DFT results

Compound & Symmetry & Theory & Result \\
\hline
orthorhombic chromium(III) molybdate(100) surface & - & r²SCAN+U & adsorption energy of H2O on a metal or metalloid ion -1.18 eV; adsorption energy of NH3 on a metal or metalloid ion -1.68 eV; adsorption energy of H2O on a metal or metalloid ion less that of NH3 0.50 eV \\
ordered MgTe$_{0.2}$Se$_{0.8}$ & I4/mmm, #139 & DD-r²SCANH with spin-orbit coupling & excess of the least direct gap over the band gap by DD-r2SCANH 0.21 eV \\